Simulation summary

1. MgCdZnO₃ (space group Cm): DFT (LDA) (remark: doubtful: it includes the strain energy of another functional's geometry) enthalpy of formation -1.80 eV per atom
2. Mo₄Se₅S₃ (space group Cm), atomically thin sheet, 2L: r2SCAN+rVV10 (remark: doubtful) electron affinity (EA) 4.04 eV
3. In3PAsSb (space group Imm2), (100) surface, 10.9 Å film: DFT-PBEsol surface energy per unit area 0.53 J/m2
4. bcc molybdenum, (111) slab, 7.3 Å thick film: revPBE D(E) averaged from about 0.2 eV below to about 0.2 eV above E_F 0.955 states/eV per atom
5. BiSb₃Se₂Te₄ (space group R3m): PET-OMat-S+D3(BJ) (machine-learned potential) bulk modulus B_0 35 GPa
6. β-strontium disilicide (space group I4₁/amd), neutral strontium vacancy defect, 30-atom supercell, Sr-rich conditions: DFT-PBE formation energy 3.25 eV
7. alpha-PbO (space group P4/nmm), sheet, 1 layer: DFT (LDA) enthalpy of formation -1.16 eV per atom
8. MgZn₂O₃ (space group P3m1), magnesium-site copper (site 2 of 2), 1-in-6 replacement: HSEsol theoretical occupied-unoccupied gap 2.618 eV, cell spin magnetic moment 1 μB, max. atomic spin moment m_s 0.772 μB
9. Al₅PAs₃Sb (space group R3m), (112̄0) slab, 8.2 Å thick film: LAK valence band maximum below the vacuum level 5.38 eV
10. InGa₄AlSb₆ (space group P3m1), neutral antimony antisite on the gallium site (site 4 of 4), supercell size: 36 atoms: DFT-PBE mean outward NN displacement Δr around the defect 0.250 Å, greatest distance moved by any host atom 0.257 Å
11. Ni₂GaSb (space group Pmn2₁), (100) slab, 5.5 Å thick film: DFT-PBEsol D(E) averaged from about 0.2 eV below to about 0.2 eV above E_F 0.666 states/eV per atom
12. FeSe, (10-10) film, about 10 Å thick: DFT-PBEsol total magnetic moment per atom 0.99 Bohr magnetons per atom
13. L12 Fe₃Pt: DFT-PBE total magnetic moment per atom 2.11 Bohr magnetons per atom; vs lab value: saturation moment per atom = 2.2 μB (Cu3Au (L1_2) type, ordered, extrapolated to 0 K, magnetization)
14. CsLuS₂ (space group P6₃/mmc), neutral lutetium vacancy defect, supercell size: 32 atoms: DFT-PBE (remark: doubtful) cell spin magnetic moment 2.987 μB, max. atomic spin moment m_s 0.350 μB
15. Sr2CuO4 (space group I4/mmm), (001) surface, 6.2 Å film: MACE-MPA-0 (machine-learned potential) surface energy per unit area 0.52 J/m2
16. SnGeSb2Te5 (space group Cm), (010) surface, 6.1 Å film: DFT-PBE theoretical band-gap energy 0.64 eV